BaZnAuGa2 intermetallic in Imm2, orthorhombic (keeping the BaMgAuGa2 lattice) was studied in r2SCAN, where its electronic DOS in a window of about ±0.2 eV centered on the Fermi energy equals 0.447 states/eV per atom, its direction-averaged ωp equals 4.676 eV and its ρ × λ (directional average) equals 16.02 10⁻¹⁶ Ω m². alpha-cobalt in P6_3/mmc, hexagonal (+4.5% shear, axes [1-100] and [0001]) was studied in r2SCAN, where its electronic DOS in a window of about ±0.2 eV centered on the Fermi energy equals 0.612 states/eV per atom, its average electron speed at the Fermi level equals 4.009 10⁵ m/s and its near-EF spin polarization equals -59.40 %. Within PBEsol, VWSi2C4 in P3m1, trigonal (keeping the NbWSi2C4 lattice) is found to have an electronic DOS in a window of about ±0.2 eV centered on the Fermi energy of 0.333 states/eV per atom. Within PBEsol, TaPd2Ni intermetallic in P4/mmm, tetragonal (under biaxial strain of -3.6% in the (001) plane) is found to have an electronic DOS in a window of about ±0.2 eV centered on the Fermi energy of 1.695 states/eV per atom, an average electron speed at the Fermi level of 1.729 10⁵ m/s, a near-EF spin polarization of 7.32 %, a largest local magnetic moment (spin contribution) of 0.084 Bohr magnetons, an E(ε) − E(0) of 43.28 meV per atom and a mean in-plane normal stress in the tension-positive convention of -14.31 GPa. Within HISS, the barium magnesium silver silicide BaMgAg2Si in I-4m2, tetragonal (keeping the BaMgAg2Al lattice) is found to have an electronic DOS in a window of about ±0.2 eV centered on the Fermi energy of 0.349 states/eV per atom. YNiAs in P63/mmc was studied in LDA, where its electronic DOS in a window of about ±0.2 eV centered on the Fermi energy equals 0.426 states/eV per atom. Within HSE06, the ruthenium gallium phosphide Ru2GaP in P4/mmm, tetragonal (keeping the Ru2AlP lattice) is found to have an electronic DOS in a window of about ±0.2 eV centered on the Fermi energy of 0.137 states/eV per atom. the palladium indium antimonide PdInSb in P4/nmm, tetragonal was studied in AM05, where its electronic DOS in a window of about ±0.2 eV centered on the Fermi energy equals 0.420 states/eV per atom. Within LDA (VWN), Hf2SiPTe2 in P-4m2, tetragonal is found to have an electronic DOS in a window of about ±0.2 eV centered on the Fermi energy of 0.237 states/eV per atom. TiW2CN2 in P3m1, trigonal was studied in BEEF-vdW (remark: doubtful: the cells may be in different spin or electronic states, so their differences needn't come from the stated change), where its electronic DOS in a window of about ±0.2 eV centered on the Fermi energy equals 0.385 states/eV per atom. Within r2SCAN+SOC, PtNiGe2Si2 in R-3m, rhombohedral (+2.4% axial strain in the [0001] direction) is found to have an electronic DOS in a window of about ±0.2 eV centered on the Fermi energy of 0.325 states/eV per atom. Hf2NbCN in R3m, rhombohedral was studied in SCAN, where its electronic DOS in a window of about ±0.2 eV centered on the Fermi energy equals 0.225 states/eV per atom. W5Cr in P4/mmm was studied in AM05, where its electronic DOS in a window of about ±0.2 eV centered on the Fermi energy equals 0.534 states/eV per atom. Within LDA (VWN), BaNiSn3 intermetallic in I4mm, tetragonal is found to have an electronic DOS in a window of about ±0.2 eV centered on the Fermi energy of 0.378 states/eV per atom. Within LDA, MoIrZn intermetallic in P4mm, tetragonal is found to have an electronic DOS in a window of about ±0.2 eV centered on the Fermi energy of 0.382 states/eV per atom. LaLuPt2 intermetallic in Amm2, orthorhombic was studied in PBEsol, where its electronic DOS in a window of about ±0.2 eV centered on the Fermi energy equals 0.588 states/eV per atom, its average electron speed at the Fermi level equals 4.874 10⁵ m/s, its VRH shear modulus G equals 32.84 GPa, its isotropic Young's modulus in the Voigt–Reuss–Hill (VRH) scheme equals 89.34 GPa, its VRH Poisson's ratio equals 0.360 and its speed of sound (longitudinal, polycrystalline) equals 3.385 km/s. Au2AgZn in P4/mmm (at 12 GPa) was studied in HISS, where its electronic DOS in a window of about ±0.2 eV centered on the Fermi energy equals 0.219 states/eV per atom and its average electron speed at the Fermi level equals 13.12 10⁵ m/s. Within WC, the barium manganese bismuth arsenide BaMn2BiAs in I4mm, tetragonal (remark: not the ground state) is found to have an electronic DOS in a window of about ±0.2 eV centered on the Fermi energy of 0.652 states/eV per atom, a near-EF spin polarization of -21.00 % and a largest local magnetic moment (spin contribution) of 2.162 Bohr magnetons. Within TM, Ni2CuAl3 intermetallic in P-3m1, trigonal is found to have an electronic DOS in a window of about ±0.2 eV centered on the Fermi energy of 0.260 states/eV per atom. the zirconium vanadium silicide ZrVSi in P4/nmm, tetragonal (keeping the NbVSi lattice) was studied in HSE06, where its electronic DOS in a window of about ±0.2 eV centered on the Fermi energy equals 0.342 states/eV per atom. Ti4RuPd in P4/mmm was studied in PBEsol (remark: doubtful: the average over energy may be far from the value at the Fermi level itself, and can even change the other way), where its electronic DOS in a window of about ±0.2 eV centered on the Fermi energy equals 0.674 states/eV per atom. Within HSE06, TaVTi4Ga2 in I4/mmm (+2% biaxial strain in the (001) plane) is found to have an electronic DOS in a window of about ±0.2 eV centered on the Fermi energy of 0.455 states/eV per atom, a near-EF spin polarization of -56.34 % and a largest local magnetic moment (spin contribution) of 2.553 Bohr magnetons. Within vdW-DF-cx, Ti2Mo intermetallic in I4/mmm, tetragonal is found to have an electronic DOS in a window of about ±0.2 eV centered on the Fermi energy of 1.637 states/eV per atom and an average electron speed at the Fermi level of 2.585 10⁵ m/s. Within WC, TaVCN in P-3m1, trigonal is found to have an electronic DOS in a window of about ±0.2 eV centered on the Fermi energy of 0.642 states/eV per atom.